According to PW91, hexagonal close-packed Ru (-0.8% biaxial strain in the (10-10) plane) has a frequency of the lowest Γ-point optical mode (negative values denote imaginary frequencies) of 195.0 1/cm.